| Formula | System | Theory | Remark | Result |
|---|---|---|---|---|
| Al,Gd-codoped polar orthorhombic (Pca2_1) Hf₀.₅Zr₀.₅O₂ with Al on 3.12% and Gd on 3.12% of the cation sites and compensating vacancies on 1.56% of the O sites | stress-free, one quasi-random Hf15Zr15AlGdO63 cell, uniform polarization reversal with the polar and spacer layers swapping roles | r2SCAN+rVV10 | the band's highest image may be no saddle; another path to the same state is lower; 4f levels left out | volume per cation at the transition state 36.38 Å3; theoretical band gap (at the transition state) 4.24 eV |
| polar orthorhombic (Pca21) Hf0.5Zr0.5O2 with Al on 3.12% of the cation sites and H on 1.56% of the anion sites | stress-free, one quasi-random Zr16Hf15AlO63H cell, uniform polarization reversal through the tetragonal structure | r2SCAN+rVV10 | - | volume per cation at the transition state 33.44 Å3; theoretical band gap (at the transition state) 4.74 eV |
| S-substituted polar orthorhombic Hf₀.₅Zr₀.₅O₂ (Pca2_1) with S on 1.56% of the anion sites | stress-free, one quasi-random Hf16Zr16O63S cell, uniform polarization reversal with oxygen crossing the cation planes, through Pbcm | r2SCAN+rVV10 | - | volume per cation at the transition state 33.03 Å3; theoretical band gap (at the transition state) 3.85 eV |
| zinc blende Al0.67Sc0.33N with Hf on 4.17% of the cation sites and C on 4.17% of the anion sites | stress-free, one quasi-random Al30Sc16Hf2C2N46 cell | r2SCAN+rVV10 | - | crystal volume per cation-sublattice site 23.76 Å3 |